Simulation summary

4H-SiC (P63mc), P on C's site next to a vacancy of C, 4H polytype, charge +2, spin 1/2, on the quasi-cubic site of C and the quasi-cubic site of C, about C1 symmetry, nucleus: C with 4 Si at 1.87 to 1.90 Å, 4.96 Å from the atom with the most spin, mean of 2 alike by HSE06 -> smallest-magnitude principal component of the carbon-13 HFC tensor 19.9 MHz, middle principal component of the carbon-13 HFC tensor (ordered by magnitude) 20.1 MHz, ¹³C hyperfine tensor eigenvalue with the largest absolute value 30.1 MHz, core-polarization contribution to the ¹³C isotropic hyperfine coupling constant -3.05 MHz